Simulation summary

1. CrNpO6 [P42/m]: r2SCAN+U volume 17.4 Å³/atom
2. K3OsNb2O9 [P-3m1]: r2SCAN volume 12.4 Å³/atom
3. rhombohedral BAsO₃ [No. 146]: r2SCAN volume 31.9 Å³/atom
4. orthorhombic Mg₃Zn₂BeN₄ [No. 24]: HSE06 volume 11.0 Å³/atom